DFT results

| crystal | space group | system | theory | shortest Au–O bond length, q = -1 [Å] | magnitude of the Au displacement from its lattice site for defect charge -1 [Å] | shortest Au–O bond length, q = -2 [Å] | magnitude of the Au displacement from its lattice site for defect charge -2 [Å] |
|---|---|---|---|---|---|---|---|
| cubic Sc2O3 | Ia-3 | point defect Au_Sc, on the 24d site with 6 O neighbours at a mean 2.12 Å | HSE | 2.09 | 0.18 | 2.02 | 1.06 |